| Compound | Space group | Case | Method | On-site force constant (stiffest axis, with all other atoms held) [eV/Å²] | On-site force constant (middle axis, with all other atoms held) [eV/Å²] | On-site force constant (softest axis, with all other atoms held) [eV/Å²] |
|---|---|---|---|---|---|---|
| cubic gallium phosphide | - | substitutional O impurity at the P site, charge -1, Cs symmetry, atom: the defect's O, with 3 Ga as neighbours | r²SCAN | 15.5 | 7.56 | 2.19 |
| 4H-silicon carbide | P6$_3$mc, hexagonal | substitutional Mg impurity at the Si site, 4H polytype, charge 0, C3v symmetry, atom: the defect's Mg, with 4 C as neighbours | r²SCAN | 12.1 | 9.79 | 9.39 |